Computed values

At the PET-MAD-S 1.6 (machine-learned potential) level, tetragonal In5PAs4 [I-4m2, tetragonal] shows a Voigt–Reuss–Hill shear modulus of 24.82 GPa, a Young's modulus E in the Hill approximation of 65.04 GPa, a C11 of 96.37 GPa, a C12 of 28.00 GPa, a C13 of 46.84 GPa and a C33 of 78.07 GPa.

According to LDA, cubic thallium chloride [Fm-3m, cubic] has a Voigt–Reuss–Hill shear modulus of 8.68 GPa, a Young's modulus E in the Hill approximation of 23.68 GPa, a C11 of 65.15 GPa, a C12 of 10.86 GPa and a C44 of 3.02 GPa. When TlCl (Pm-3m) is measured, the shear modulus is 9.2 GPa and the Young's modulus is 24 GPa.

At the PET-MAD-S 1.6 (machine-learned potential) level, cubic tin telluride [Fm-3m, cubic] (in the unit cell of GeTe) shows a Voigt–Reuss–Hill shear modulus of 28.90 GPa, a Young's modulus E in the Hill approximation of 79.28 GPa, a C11 of 253.1 GPa, a C12 of 27.61 GPa, a C44 of 5.75 GPa and a ν_VRH of 0.371.

At the PET-OMAD-S (machine-learned potential) level, trigonal BaSrHgBi2 [P3m1, trigonal] shows a Voigt–Reuss–Hill shear modulus of 13.94 GPa, a Young's modulus E in the Hill approximation of 36.37 GPa, a C11 of 52.60 GPa, a C12 of 31.76 GPa, a C13 of 15.61 GPa and a C33 of 50.03 GPa.